Computed values

compound & symmetry & functional & average distance from the Cu site to its 4 nearest neighbors [Å] \\
\hline
K2LiCuPbO4 & Cm & r2SCAN & 2.039 \\
Cu3Ga3Se4Te2 & Cm & r2SCAN+D3(BJ) & 2.518 \\